Calculated properties

Crystal; Case; Functional; Remark; Post-adsorption work function φ [eV]
NH-terminated TiN(111) (1 ML of NH on the sites of the next N layer); adsorbed product of the step N-H* + Ta(NMe2)5 → N-Ta(NMe2)4* + HNMe2, coverage 1.08 per nm²; r²SCAN on r²SCAN+rVV10 geometries; "an idealized termination; the product may have lower forms"; 2.89
clean NiSi(010) (Pnma setting, b the shortest axis); intact adsorbed Cr(CO)6, coverage 0.89 per nm²; r²SCAN on r²SCAN+rVV10 geometries; "the thin slab distorts; the surface is metastable, as it has a lower form; at best metastable, as a reacted form is lower"; 5.25